Calculated properties

An ultrathin sheet of B8C4SeTe3 was studied in GGA-PBEsol, where its mean nearest-neighbor separation equals 1.778 Å, its thickness t measured between outermost atomic centres equals 3.117 Å, its unit-cell edge length a equals 6.034 Å, its average bond length from Te to its 3 closest atoms equals 2.229 Å and its average bond length from Se to its 3 closest atoms equals 1.991 Å.
Within GGA-PBEsol, an ultrathin sheet of BiInSb2Te6 is found to have a mean nearest-neighbor separation of 2.980 Å, a thickness t measured between outermost atomic centres of 7.322 Å, a unit-cell edge length a of 4.269 Å, a b of 7.372 Å, an average bond length from Bi to its 6 closest atoms of 3.109 Å and an average bond length from In to its 6 closest atoms of 3.008 Å.
A (11-20) slab of sodium bismuth sulfide (space group R-3m) (6.0-Å-thick slab) was studied in GGA-PBEsol, where its mean nearest-neighbor separation equals 2.758 Å, its film thickness (nucleus to nucleus) equals 3.860 Å and its shortest interatomic distance equals 2.693 Å.
Within r²SCAN, a (101) slab of IrZr2 (space group I4/mcm) (4.3-Å-thick slab) is found to have a mean nearest-neighbor separation of 2.593 Å, a film thickness (nucleus to nucleus) of 2.670 Å and a shortest interatomic distance of 2.527 Å.
A (100) slab of Bi2LaLi (space group P4/nmm) (4.5-Å-thick slab) was studied in GGA-PBEsol, where its mean nearest-neighbor separation equals 2.925 Å, its film thickness (nucleus to nucleus) equals 4.579 Å and its shortest interatomic distance equals 2.735 Å.
Within r²SCAN+D3(BJ), an ultrathin sheet of massicot (lead(II) oxide) (number of layers: 2) is found to have a mean nearest-neighbor separation of 2.228 Å, a thickness t measured between outermost atomic centres of 8.724 Å and a mean spacing of neighbouring layers of 5.997 Å.
Within GGA-PBEsol, an ultrathin sheet of Ga6S2SeTe3 is found to have a mean nearest-neighbor separation of 2.478 Å, a thickness t measured between outermost atomic centres of 4.927 Å, a unit-cell edge length a of 6.676 Å, an average bond length from Se to its 3 closest atoms of 2.529 Å and an average bond length from S to its 3 closest atoms of 2.411 Å.
A (110) slab of Heusler AlNbRu2 (6.5-Å-thick slab) was studied in r²SCAN, where its mean nearest-neighbor separation equals 2.599 Å, its film thickness (nucleus to nucleus) equals 4.535 Å and its shortest interatomic distance equals 2.555 Å.
The (010) surface of Ni2GeSi (space group P21/m) (5.0 Å film) was studied in GGA-PBEsol, where its mean nearest-neighbor separation equals 2.260 Å, its film thickness (nucleus to nucleus) equals 3.400 Å and its shortest interatomic distance equals 2.231 Å.
Within GGA-PBEsol, the (110) surface of FePtNi2 (space group Pmmm) (8.4 Å film) is found to have a mean nearest-neighbor separation of 2.484 Å, a film thickness (nucleus to nucleus) of 6.364 Å and a shortest interatomic distance of 2.452 Å.
The (100) surface of TiGeSi (space group Fdd2) (4.9 Å film) was studied in GGA-PBE, where its mean nearest-neighbor separation equals 2.378 Å, its film thickness (nucleus to nucleus) equals 3.297 Å and its shortest interatomic distance equals 2.310 Å.
A (110) slab of AlCuTi2 (space group Pmmm) (4.6-Å-thick slab) was studied in r²SCAN, where its mean nearest-neighbor separation equals 2.579 Å, its film thickness (nucleus to nucleus) equals 3.297 Å and its shortest interatomic distance equals 2.524 Å.